Simulation summary

orthorhombic LaSbTe (space group Pnma) was studied in r2SCAN+rVV10 shifted to the HSE06 gap, where its long-wavelength limit of the optical refractive index n_∞ equals 3.96, its electronic part of the relative permittivity (ε_el) equals 15.7, its n(589 nm) equals 4.40, its birefringence in the long-wavelength limit equals 0.701, its birefringence (λ = 589 nm) equals 1.132 and its direct optical absorption onset E_onset at 1 μm⁻¹ equals 0.87 eV.

Within r2SCAN+rVV10 shifted to the HSE06 gap, NaAg3Br4 (space group I-42m) is found to have a long-wavelength limit of the optical refractive index n_∞ of 1.85, an electronic part of the relative permittivity (ε_el) of 3.42, a n(589 nm) of 1.91, a birefringence in the long-wavelength limit of 0.005, a birefringence (λ = 589 nm) of 0.005 and a V_d of 16.

trigonal Cl₆CsKPd (space group P312) was studied in r2SCAN+rVV10 shifted to the HSE06 gap, where its long-wavelength limit of the optical refractive index n_∞ equals 1.81, its electronic part of the relative permittivity (ε_el) equals 3.28, its n(589 nm) equals 1.92, its birefringence in the long-wavelength limit equals 0.002, its birefringence (λ = 589 nm) equals 0.005 and its V_d equals 8.1.

Within r2SCAN shifted to the HSE06 gap, tetragonal Mo₂NaNpO₈ (space group I4̄) is found to have a long-wavelength limit of the optical refractive index n_∞ of 2.35, an electronic part of the relative permittivity (ε_el) of 5.50, a n(589 nm) of 2.56, a birefringence in the long-wavelength limit of 0.134, a birefringence (λ = 589 nm) of 1.015 and a direct optical absorption onset E_onset at 1 μm⁻¹ of 1.73 eV.

Within r2SCAN shifted to the HSE06 gap, monoclinic As₂MgO₈Sn (space group C2/m) is found to have a long-wavelength limit of the optical refractive index n_∞ of 1.78, an electronic part of the relative permittivity (ε_el) of 3.16, a n(589 nm) of 1.80, a birefringence in the long-wavelength limit of 0.050, a birefringence (λ = 589 nm) of 0.047 and a V_d of 43.

cubic AsCs₂F₆Tl (space group Fm3̄m) was studied in r2SCAN shifted to the HSE06 gap+SOC, where its long-wavelength limit of the optical refractive index n_∞ equals 1.77, its electronic part of the relative permittivity (ε_el) equals 3.13, its n(589 nm) equals 1.83, its V_d equals 14, its direct optical absorption onset E_onset at 1 μm⁻¹ equals 2.96 eV and its calculated blueshift of the absorption onset from the bandgap equals 0.07 eV.

monoclinic ClCsPaTe₂ (space group P2₁/m) was studied in r2SCAN+rVV10 shifted to the HSE06 gap, where its long-wavelength limit of the optical refractive index n_∞ equals 2.19, its electronic part of the relative permittivity (ε_el) equals 4.78, its n(589 nm) equals 2.32, its birefringence in the long-wavelength limit equals 0.280, its birefringence (λ = 589 nm) equals 0.358 and its direct optical absorption onset E_onset at 1 μm⁻¹ equals 2.38 eV.

Within r2SCAN shifted to the HSE06 gap, trigonal O₆RaRu₂ (space group P3̄1m) is found to have a long-wavelength limit of the optical refractive index n_∞ of 2.50, an electronic part of the relative permittivity (ε_el) of 6.25, a n(589 nm) of 2.89, a birefringence in the long-wavelength limit of 0.460, a birefringence (λ = 589 nm) of 0.734 and a direct optical absorption onset E_onset at 1 μm⁻¹ of 2.32 eV.

Within r2SCAN shifted to the HSE06 gap, Li2(OH)I (space group Pnma) is found to have a long-wavelength limit of the optical refractive index n_∞ of 1.68, an electronic part of the relative permittivity (ε_el) of 2.81, a n(589 nm) of 1.71, a birefringence in the long-wavelength limit of 0.050, a birefringence (λ = 589 nm) of 0.053 and a V_d of 31.

monoclinic F₈K₂P (space group C2/m) was studied in r2SCAN shifted to the HSE06 gap, where its long-wavelength limit of the optical refractive index n_∞ equals 1.36, its electronic part of the relative permittivity (ε_el) equals 1.86, its n(589 nm) equals 1.37, its birefringence in the long-wavelength limit equals 0.136, its birefringence (λ = 589 nm) equals 0.159 and its V_d equals 43.

Within r2SCAN+rVV10 shifted to the HSE06 gap, triclinic Cl₁₀Gd₆Ru (space group P1̄) is found to have a long-wavelength limit of the optical refractive index n_∞ of 2.55, an electronic part of the relative permittivity (ε_el) of 6.52, a n(589 nm) of 2.14, a birefringence in the long-wavelength limit of 0.353, a birefringence (λ = 589 nm) of 1.042 and a direct optical absorption onset E_onset at 1 μm⁻¹ of 0.75 eV.

TlIrF6 (space group R-3m) was studied in r2SCAN shifted to the HSE06 gap, where its long-wavelength limit of the optical refractive index n_∞ equals 1.86, its electronic part of the relative permittivity (ε_el) equals 3.44, its n(589 nm) equals 1.82, its birefringence in the long-wavelength limit equals 0.132, its birefringence (λ = 589 nm) equals 0.304 and its direct optical absorption onset E_onset at 1 μm⁻¹ equals 1.72 eV.

orthorhombic ordered K₀.₇₅Na₀.₂₅Se (space group Immm) was studied in r2SCAN+rVV10 shifted to the HSE06 gap, where its long-wavelength limit of the optical refractive index n_∞ equals 1.95, its electronic part of the relative permittivity (ε_el) equals 3.81, its n(589 nm) equals 2.05, its birefringence in the long-wavelength limit equals 0.452, its birefringence (λ = 589 nm) equals 0.585 and its direct optical absorption onset E_onset at 1 μm⁻¹ equals 2.20 eV.

Within r2SCAN+rVV10 shifted to the HSE06 gap, triclinic C₂₃H₄₅N₃O₃ (space group P1) is found to have a long-wavelength limit of the optical refractive index n_∞ of 1.60, an electronic part of the relative permittivity (ε_el) of 2.55, a n(589 nm) of 1.61, a birefringence in the long-wavelength limit of 0.081, a birefringence (λ = 589 nm) of 0.088 and a V_d of 61.

tetragonal Cl₅Rb₂SW (space group I4mm) was studied in r2SCAN+U+rVV10 shifted to the HSE06 gap, where its long-wavelength limit of the optical refractive index n_∞ equals 2.03, its electronic part of the relative permittivity (ε_el) equals 4.14, its n(589 nm) equals 2.21, its birefringence in the long-wavelength limit equals 0.309, its birefringence (λ = 589 nm) equals 0.519 and its direct optical absorption onset E_onset at 1 μm⁻¹ equals 2.43 eV.

tetragonal BiCaO₆SrY (space group P4̄n2) was studied in r2SCAN shifted to the HSE06 gap, where its long-wavelength limit of the optical refractive index n_∞ equals 1.97, its electronic part of the relative permittivity (ε_el) equals 3.87, its n(589 nm) equals 2.02, its birefringence in the long-wavelength limit equals 0.023, its birefringence (λ = 589 nm) equals 0.020 and its V_d equals 27.